Simulation summary

We ran PBEsol on ordered AlP0.5As0.5 in R3m, no. 160 and found that its harmonic average of the effective mass of holes over crystal directions is 0.278 m₀, its Voigt–Reuss–Hill shear modulus is 42.48 GPa, its E_Hill is 108.1 GPa, its single-crystal elastic constant C11 is 144.2 GPa and its single-crystal elastic constant C12 is 51.21 GPa. When dicesium trisulfide in Cmc2_1, no. 36 ([010]–[001] shear strain: +5.4%) is calculated with r²SCAN, the harmonic average of the effective mass of holes over crystal directions is 3.712 m₀, the energy relative to the unstrained structure is 2.028 meV atom⁻¹ and the shear stress is 0.342 GPa. When ordered AlTe0.5Se0.5 in R3m, no. 160 is calculated with PBE+D3(BJ), the harmonic average of the effective mass of holes over crystal directions is 0.346 m₀, the Voigt–Reuss–Hill shear modulus is 17.76 GPa, the E_Hill is 43.99 GPa, the single-crystal elastic constant C11 is 81.39 GPa and the single-crystal elastic constant C12 is 20.88 GPa. We ran revPBE on SiGe in R-3m and found that its harmonic average of the effective mass of holes over crystal directions is 0.166 m₀.